Q: What does HSE06 give for the Be-Mg pair (Be_Si–Mg_Si) in 4H-SiC (4H polytype, charge 0, spin 1, on the hexagonal site of Si and the hexagonal site of Si, about C1 symmetry, nucleus: C with 3 Si at 1.85 to 1.87 Å and 1 Mg at 2.13 Å, with the most spin, mean of 2 alike) (remark: may be spin-contaminated)?
A: The isotropic ¹³C hyperfine coupling a is 20.0 MHz, the axial ¹³C hyperfine coupling b (A∥ = a + 2b) is 22.4 MHz, the net spin on the atom (in its Voronoi cell) is 0.479 electrons, the net s spin on the atom (in its PAW sphere) is 0.014 electrons and the net p spin on the atom (in its PAW sphere) is 0.260 electrons.

Q: What does DD-PBE0 on HSE06 geometries give for Al on C's site next to interstitial C in C [Fd-3m] (charge 0, spin 1/2, about C1 symmetry, nucleus: C with 3 C at 1.33 to 1.44 Å, part of the defect and with the most spin)?
A: The isotropic ¹³C hyperfine coupling a is 80.6 MHz, the axial ¹³C hyperfine coupling b (A∥ = a + 2b) is 79.6 MHz and the net spin on the atom (in its Voronoi cell) is 0.656 electrons.